Simulation summary

| Crystal | Space group | Method | Formation energy [eV per atom] |
|---|---|---|---|
| tetragonal Pt4Pd5 | I4/mmm, #139 | r2SCAN meta-GGA | 0.01 |
| triclinic C17H19IrOS | P-1, #2 | r²SCAN+rVV10 | -0.09 |
| monoclinic FeAgBr5 | C2/c, #15 | r²SCAN+U+rVV10 | -0.42 |
| MgZrSb | I4/mmm | r2SCAN meta-GGA | -0.59 |